Simulation summary

Within r²SCAN+rVV10, a C atom (in C6H19N3OTa; bonded to 3 H and N; one of 6 alike) of the adsorbed product of the step O-Ta(NMe2)4* + H2O → O-Ta(NMe2)3(OH)* + HNMe2 (earlier: Ta(NMe2)5 binds at O-H and loses NMe2 as HNMe2) on hydroxylated m-HfO2(-111) slab with 2.3 singly coordinated and 2.3 bridge-bonded OH groups per nm² of surface (θ = 0.76 nm⁻²) (remark: the product may have lower forms) is found to have a minimum C–H bond length of 1.09 Å, a maximum C–H bond length of 1.10 Å, a length of the C–N bond of 1.46 Å and a perpendicular height above the outermost heavy atom of the adsorbate-free substrate of 1.8 Å. A C atom (bonded to 3 H and N; C-N 1.46 Å) of intact adsorbed Sn(NMe2)4 on bare monoclinic ZrO2(-111) (coverage 0.75 per nm²) was studied in r²SCAN+rVV10, where its minimum C–H bond length equals 1.09 Å, its maximum C–H bond length equals 1.11 Å and its perpendicular height above the outermost heavy atom of the adsorbate-free substrate equals 1.3 Å.